Simulation summary

[LDA] Bi₂ScNaO₆ (R3, no. 146), neutral interstitial O (Oᵢ), 30-atom supercell (remark: doubtful): computed widest gap near the Fermi level = 1.487 eV